| Compound | Space group | System | Method | Remark | Result | experiment |
|---|---|---|---|---|---|---|
| caesium bromide | P6_3/mmc | (10-10) surface, 12.9 Å film | r²SCAN | - | surface energy 0.2 J/m^2 | - |
| Ti7VC4 | R3m | neutral Ti vacancy (site 1 of 3), 24-atom cell | GGA-PBEsol | - | density of states within about 0.4 eV of the Fermi energy 0.668 states/eV per atom | - |
| Co2NiAl | R3m | (11-20) surface, 3.8 Å film | GGA-PBEsol | - | magnetic moment per atom 0.8 μ_B/atom | - |
| WTiMo2Se8 | Imm2 | - | r2SCAN+rVV10 | - | unit cell dimension a 3.332 Å; lattice constant b 25.92 Å; length of lattice vector c 5.821 Å | - |
| kesterite copper zinc tin selenide | - | Ru substituting for Sn, 1 in 4 | PET-OMat-S (machine-learned potential) | - | substitution energy 1.8 eV | - |
| Hf9In2Al | P4/mmm | neutral Al on the In site, 24-atom cell | r²SCAN | - | density of states within about 0.4 eV of the Fermi energy 0.799 states/eV per atom | - |
| V5Al | Cmmm | - | HSEsol | - | compression modulus 196 GPa | - |
| Li4CuNCl2 | Immm | (1 0 0) surface, 9.0 Å film | GGA-PBEsol | - | work function φ 3.3 eV | - |
| ZrSnS4 | Cm | 2D sheet, 2 layers | TM | - | E_vac − E_VBM 6.6 eV | - |
| La3Pt2Zn4 | C2/m | neutral interstitial La, 27-atom cell | GGA-PBEsol | - | density of states within about 0.4 eV of the Fermi energy 0.707 states/eV per atom | - |
| VPdAu | I4mm | (1 1 0) surface, 13.6 Å film | r²SCAN | - | mean distance to the closest neighbouring atom 2.681 Å; vertical distance between the film's topmost and bottommost nuclei 12.33 Å; minimum nearest-neighbour distance 2.628 Å | - |
| wurtzite lithium bromide | - | (10-10) surface, 7.2 Å film | DFT-LDA | - | calculated smallest direct gap 4.836 eV | bulk LiBr (Fm-3m): band gap 7.9 eV |
| InAlPSb | Cm | neutral P vacancy (site 2 of 4), 32-atom cell | DFT-LDA | doubtful | total spin moment per cell 0.334 μB; maximum local spin moment 0.030 μB | - |
| ThTl2Au2Te4 | C2/m | Zn substituting for Tl, 1 in 8 | GGA-PBEsol | - | unit cell dimension a 17.00 Å; lattice constant b 4.570 Å; length of lattice vector c 8.214 Å; relative variation of the volume per atom 0.150 % | - |
| ScTa2Ga4 | I4/mmm | - | MACE-MPA-0 (machine-learned potential) | - | formation energy -0.4 eV/atom | - |
| Mg2ZrIr3 | Cmmm | - | DFT-LDA | - | density of states within about 0.4 eV of the Fermi energy 0.295 states/eV per atom | - |
| Mg2Ag3In | Cmmm | (0 1 0) surface, 20.8 Å film | GGA-PBEsol | - | surface energy 0.8 J/m^2 | - |
| Hf2TiTe6 | P-3m1 | neutral Te vacancy (site 2 of 3), 36-atom cell | HSE06+D3(BJ) | doubtful: the k-mesh, or the interpolation on it, may be too coarse | density of states within about 0.4 eV of the Fermi energy 0.206 states/eV per atom | - |
| MnNi2Cu | I4/mmm | - | PET-OMat-S (machine-learned potential) | - | compression modulus 81 GPa | - |
| SrMgHfZrSb4 | P-1 | - | AM05 | - | calculated energy gap 0.0 eV | - |
| Rh2PdZn9 | P4/mmm | neutral Zn vacancy (site 4 of 4), 48-atom cell, from the pure elements | r2SCAN+D3(BJ)-ATM | - | ΔE_f 1.0 eV | - |
| Ge5Si2 | R3m | - | DFT-LDA | - | calculated widest DOS gap near the Fermi level E_F 0.343 eV; calculated occupied-unoccupied gap 0.343 eV | - |
| HfPt2Au | P4/mmm | (1 1 0) surface, 12.2 Å film | r2SCAN+SOC | - | work function φ 4.9 eV | - |
| CaNb3O8 | Cm | - | r²SCAN | - | mean interatomic distance between niobium and its 5 nearest neighbouring atoms 1.991 Å | - |
| Sc3Ir2Zn | P4/mmm | - | HSE | doubtful: it includes the strain energy of another functional's geometry | formation energy -1.0 eV/atom | - |
| Rh3Al4 | R-3m | (10-11) surface, 10.7 Å film | r²SCAN | - | mean distance to the closest neighbouring atom 2.469 Å; vertical distance between the film's topmost and bottommost nuclei 9.544 Å; minimum nearest-neighbour distance 2.420 Å | - |
| Ruddlesden-Popper dibarium stannate | I4/mmm | Na substituting for Sn, 1 in 5 | HSE | - | calculated widest DOS gap near the Fermi level E_F 2.916 eV; calculated occupied-unoccupied gap 0.000 eV; total spin moment per cell 3 μB | - |
| CaPt2GaSi | P4/nmm | - | GGA-PBEsol | - | density of states within about 0.2 eV of the Fermi energy 0.555 states/eV per atom; elastic tensor component C11 150.2 GPa; elastic tensor component C12 91.00 GPa; elastic tensor component C13 124.6 GPa; elastic tensor component C33 191.4 GPa; elastic tensor component C44 49.57 GPa | - |
| TiTaNi2Si2 | Amm2 | (010) surface, 5.9 Å film | r²SCAN | - | mean distance to the closest neighbouring atom 2.410 Å; vertical distance between the film's topmost and bottommost nuclei 4.202 Å; minimum nearest-neighbour distance 2.290 Å | - |
| tetragonal zirconium(IV) oxide | - | - | evGW0@r2SCAN | - | calculated widest DOS gap near the Fermi level E_F 5.874 eV; calculated occupied-unoccupied gap 5.874 eV | band gap 5.8 eV (tetragonal) |
| LuBiO3 | Pnma | (1 0 0) surface, 12.2 Å film | SevenNet-0+D3(BJ) (machine-learned potential) | - | surface energy 1.2 J/m^2 | - |
| Mn4FeNi5 | C2/m | neutral Mn vacancy (next to 2 Fe, 4 Mn and 8 Ni), 30-atom cell, from the pure elements | GGA-PBEsol | - | ΔE_f 1.3 eV | - |